DFT results

1. Ga_Si near the Si3N4/Al0.25Ga0.75N heterointerface on the polar faces, 1.9 Å into the amorphous Si3N4 from interface 1, the metal face, (0001), of Al0.25Ga0.75N against Si3N4, at a site bonded to 4 N: TASK (remark: one site in one model; a metastable level in HSE06; the glass itself may hold the carrier; the defect moves or rebonds away from this site; the same calculation in HSE06 missed its lab check) defect transition level (0/-1) above EV of Al0.25Ga0.75N 0.74 eV
2. MoC [P-6m2], lanthanum diffusing by the vacancy mechanism, on Mo's site, paired with a vacancy of Mo: DFT (r2SCAN) (remark: not checked against measurements; activation energies built on it missed their lab check) migration energy for three-dimensional diffusion 4.42 eV, energy of the highest solute–vacancy exchange transition state above the lowest-energy solute–vacancy pair 0.69 eV
3. a single Cr adatom at an A step (with a square microfacet) of Al(111): transition-state theory on RPBE with r2SCAN+rVV10's prefactor (remark: the same calculation in r2SCAN+rVV10 missed its lab check on barriers; the prefactor is assumed, and may be tenfold off; only a scale, as the barrier is under 3 kT) step-down rate per path via exchange with a step-edge atom at 25 °C 2.2e+11 s⁻¹, step-down rate per path via exchange with a step-edge atom at 100 °C 3.5e+11 s⁻¹, step-down rate per path via exchange with a step-edge atom at 250 °C 5.8e+11 s⁻¹, step-down rate per path via exchange with a step-edge atom at 400 °C 7.7e+11 s⁻¹
4. initially adsorbate-free Mo(110) slab with Cl added at an areal density of 7.2 nm⁻², recoil ejection of MoCl from the surface, kick along the outward normal to the group MoCl as a whole with ligands that it shared with its neighbours, which has 10 Mo-Mo, 1 Mo-Cl and 2 Cl-Mo bonds to the surface and whose Mo lies 1.90 Å below the highest atom, 0.84 nm² cell at 0 K, one trajectory after a recoil of 10.42 eV: r2SCAN molecular dynamics MoCl height at 148.44 fs relative to its initial position 3.51 Å, MoCl height at 197.56 fs relative to its initial position 4.03 Å, MoCl height at 255.61 fs relative to its initial position 4.50 Å
5. amorphous In-Ga oxide (In:Ga = 2:1), In atom (bonded to 6 O; 3.02 Å from the defect) at an O vacancy (charge 0; the missing O was bonded to 1 In and 2 Ga; nearest metals Ga at 1.5 Å, In at 2.1 Å, Ga at 2.1 Å, In at 3.0 Å and In at 3.5 Å): LAK on r2SCAN geometries (remark: such values missed their lab check, which had only other elements; a learned potential made the glass) C_Q(¹¹⁵In) -217 MHz
6. amorphous In-Zn-O with In:Zn = 1:5, mean spectrum of 8 random O atoms, defect-free, quenched sample 1, 1 eV broadening, energy scale calibrated to ZnO's measured peak: r2SCAN with half a core hole (remark: such values missed their lab check; a learned potential made the glass) onset energy of the oxygen K-edge NEXAFS spectrum at the 0.25 Mb level 531.75 eV, normalized first moment of the O K-edge XAS spectrum over 528–548 eV 538.74 eV, position of the only O K-edge absorption peak 536.5 eV
7. hafnium-doped Zn2SnO4 (P4122) (Hf on 6.25% of Sn sites, 7.7 × 10²⁰ Hf atoms per cm³), periodic array of neutral dopants, at the undoped r2SCAN lattice, no spin-orbit coupling: TASK on r2SCAN geometries (remark: not checked against measurements) ratio of free-carrier concentration in the host bands to dopant concentration 0.00
8. InAl3P4 [P-43m], Ru on In's site, an ordered alloy, in the growth that favours it most, with chemical potentials relative to the elements of -0.72 eV for Ru and -0.09 eV for In: r2SCAN with HSE06 band edges (remark: an unsure finite-size correction; not checked against measurements) formation energy in the -3 charge state with the Fermi level at the valence band maximum 9.96 eV
9. α-cristobalite SiO2(101) surface with 4.9 single silanol groups per nm², band of the C-C stretch of CH3 bonded to C (mixed with the rock of CH3 bonded to C; the higher in wavenumber of 2 such; 2 modes per cell) at the reacting site after the step O-SiMe3* + [AlMe2(OiPr)]2 → O-Al2Me3(OiPr)2* + SiMe4 (earlier: SiMe3(NMe2) binds at O-H and loses NMe2 as HNMe2), 1.6 nm² cell: r2SCAN+rVV10 (remark: such values missed their lab check in r2SCAN+rVV10; the product may have lower forms) ω_harm (lowest mode of the band) 1159 cm^-1, ω_harm (highest mode of the band) 1167 cm^-1, harmonic vibrational frequency for an electric field normal to the surface 1160 cm^-1, harmonic IR band position for light polarized parallel to the surface 1165 cm^-1
10. the reaction Al(N(CH3)2)2(acac)* → Al(N(CH3)2)2* + acac* on Al/Ru-terminated RuAl(110), acac: acetylacetonate: harmonic transition-state theory on r2SCAN+rVV10//rev-vdW-DF2 (remark: the same calculation in rev-vdW-DF2 missed its lab check on barriers; the slab's lower magnetic state isn't used) log10 of the forward rate constant in s⁻¹ at 200 °C 6.5, log10 of the forward rate constant in s⁻¹ at 300 °C 7.9, log10 of the forward rate constant in s⁻¹ at 400 °C 8.9, lg(k_rev/s⁻¹) at 300 °C, site-normalised, unit coverages 12.4, log10 of the fraction of gas-phase collisions with the surface that lead to reaction at 300 °C 0.0
11. Rh(EtCp)(chd) adsorbed on Rh(211) precovered with 7.3 CO per nm², 1.78 nm² cell, chd: 1,3-cyclohexadiene: r2SCAN+rVV10//rev-vdW-DF2 (remark: the same calculation in rev-vdW-DF2 missed its lab check on clean surfaces; the slab's lower magnetic state isn't used) energy of adsorption (negative = exothermic) -3.23 eV
12. wurtzite Ga0.67Sc0.33N(0001) film sandwiched between Rh-terminated RhAl(001) electrodes under short-circuit conditions, 8 cation planes thick, ordered alloy with zigzag chains of the rarer cation, CsCl-type RhAl strained to fit the film, abrupt single-domain model, at the interface that the polarization points toward: r2SCAN+rVV10 (remark: not checked against measurements) surface density of contacts between the film's N and the electrode's Rh 2.3 per nm², length of the shortest contact between nitrogen in the film and rhodium in the electrode 2.40 Å, average N(film)–Rh(electrode) bond length 2.40 Å, surface density of contacts between the film's Ga and the electrode's Rh 21.1 per nm², length of the shortest contact between gallium in the film and rhodium in the electrode 2.53 Å, average Ga(film)–Rh(electrode) bond length 2.73 Å
13. wurtzite AlN, titanium incorporated on the aluminum sublattice complexed with zinc incorporated on the aluminum sublattice, charge -1, spin 1/2, about Cs symmetry, nucleus: Ti with 4 N at 1.90 to 2.10 Å, part of the defect and with the most spin: r2SCAN on HSE06 geometries (remark: transition-metal guests' couplings missed their lab check; the orbital term is left out, and may be large; in a test radical the isotropic part was over 25% off the all-electron value) A_dip(⁴⁷Ti) (A∥ = A_iso + 2A_dip) 14.5 MHz
14. SiHI2* on C6H6-precovered Si-terminated t-MoSi2(112) (1.8 C6H6 per nm²), 1.65 nm² cell: r2SCAN+rVV10//rev-vdW-DF2 (remark: the same calculation in rev-vdW-DF2 missed its lab check on clean surfaces; an adsorbed state may be short-lived; the clean surface's cell may differ in width) ΔE_ads relative to the clean surface (positive = weaker adsorption) 0.16 eV
15. monoclinic HfO2, nitrogen incorporated on the oxygen sublattice complexed with nitrogen incorporated on the oxygen sublattice, on the O site with 4 Hf neighbours at a mean 2.20 Å and the O site with 4 Hf neighbours at a mean 2.20 Å, net spin 1 μB at charge -1 and 0 μB at charge -2, in a metastable form at charge -2: HISS (remark: one charge is never the lowest (negative U); the pair isn't bound at some charges; such barriers missed their lab check, and real ones can be far lower) classical e⁻ capture barrier (CCD curve crossing, q_initial = -1) 1.35 eV, ΔEb for e⁻ capture (Marcus), initial charge state -1 1.69 eV
16. Cl–Si(100)(2×1) with one Si–Cl bond per dimer atom, surface Si atom (bonded to 3 Si, and to C of the adsorbate; 1.8 Å below the adsorbate-free surface's top heavy atom) beside reacted AlHMe2 (split into CH4AlCl (with Cl from the slab, on Cl) and CH3 (on Si)), coverage 0.85 per nm²: HSE06 ΔSCF on r2SCAN+rVV10 geometries (remark: its lab check passed, but had no case like this; other products may be lower) Si 2p3/2 core-level binding energy (CLBE, from the surface's pre-adsorption vacuum level, aligned to one measured peak) 105.36 eV, Si 2p3/2 binding energy shift relative to the substrate peak 0.29 eV
17. cubic Y2O3, fluorine incorporated on the oxygen sublattice, net spin 0 μB at charge +1 and 1 μB at charge 0: DFT (r2SCAN) (remark: from an extrapolated curve; such barriers missed their lab check, and real ones can be far lower) classical e⁻ capture barrier (CCD curve crossing, q_initial = +1) 0.14 eV, ΔEb for e⁻ capture (Marcus), initial charge state +1 0.15 eV
18. zinc-blende GaP [F-43m], sulfur incorporated on the phosphorus sublattice complexed with a missing gallium atom, charge 0, spin 1, about C3v symmetry, nucleus: Ga with 4 P at 2.34 to 2.37 Å, 2.34 Å from the atom with the most spin, mean of 3 alike: PBEsol on HSE06 geometries (remark: the isotropic part lacks core polarization) isotropic hyperfine parameter a(⁶⁹Ga) -13.4 MHz, b(⁶⁹Ga) (axial hf term, A∥ = a + 2b) 0.88 MHz
19. a-Si3N4 with 4.3 NH2/nm² and 4.3 NH/nm², C atom (in C6H18HfN3; bonded to 3 H and N; one of 6 alike) of the adsorbed product of the step N-H* + Hf(NMe2)4 → N-Hf(NMe2)3* + HNMe2, coverage 0.86 per nm²: HSE06 ΔSCF on r2SCAN+rVV10 geometries (remark: not checked against measurements; one small patch, and a learned potential made the glass; the surface is metastable, as it has a lower form; the product may have lower forms) core-level shift of C 1s, referenced to C bonded to 3 H and N in isolated Hf(NMe2)4, mean of 8 such atoms -1.01 eV
20. ordered AlSb0.5As0.5 [P-4m2], molybdenum incorporated on the aluminum sublattice, an ordered alloy: r2SCAN+rVV10 with HSE06 band edges highest stable charge state 1 e, minimum stable charge q_min 0.00 e
21. a-InGaZnO (In:Ga:Zn = 4:1:1), O atom (bonded to 1 In, 1 Ga and 1 Zn; 3.87 Å from the defect) at interstitial H (charge -1; as a hydroxyl; nearest metals Zn at 2.4 Å, In at 2.7 Å, In at 3.1 Å, Ga at 3.1 Å and Ga at 3.2 Å): DFT (r2SCAN) (remark: not checked against measurements; a learned potential made the glass; it may ionize in a larger cell; metals trap two of the electrons, and in HSE06 such forms are almost never as stable as charge +1; includes a lasting rearrangement of the glass; without the cell's charged background, about 0.2 eV higher per unit of positive charge; with the core hole its sign may differ) initial-state contribution to the O 1s binding energy shift from the average over O atoms in the defect-free film 0.23 eV, O 1s BE shift (initial state only, same atom, defective minus pristine) 0.12 eV
22. Cu [Fm-3m], (100) cleavage through a layer of substitutional Ni on Cu sites, 3.92 Ni per nm² or 1 per 4 primitive cells of the plane, neutral cell, cut between atomic planes 1.79 Å apart, with Ni in the crystal before cleaving: DFT (r2SCAN) (remark: estimated from the stress that remains) length increase ΔL perpendicular to the sheet -0.07 Å
23. 3-layer stack of α-In2Se3-type Ga2Se3 (fourfold side down) in AbBcA BaAcB AbBcA stacking, sites lettered from the bottom, anions in capitals: r2SCAN+rVV10 (remark: not checked against measurements; rough, as the gap is nearly or fully closed) top of the valence band at 0.32 of the distance from Γ to M referred to the vacuum level above -6.375 eV, contribution of layer 1 from the bottom to the valence band maximum 0.00 %, contribution of layer 2 from the bottom to the valence band maximum 0.00 %, contribution of layer 3 from the bottom to the valence band maximum 100 %, vacuum-aligned CBM at M (top-side vacuum reference) -6.354 eV, proportion of the conduction-band-edge state localised in layer 1 from the bottom 95 %
24. subsurface interstitial H under the Ru(10-11) surface, the most weakly bound atom of an adsorbed layer of 10.6 H atoms/nm² (7 per cell), with the others left on the surface, most stable site 2.15 to 4.3 Å deep: rev-vdW-DF2 lowest of the three vibrational frequencies of H (host atoms fixed) 838 cm^-1, intermediate frequency among the three frozen-host vibrational modes of the hydrogen atom 954 cm^-1, ν_max(H) (highest of 3 modes, fixed host) 985 cm^-1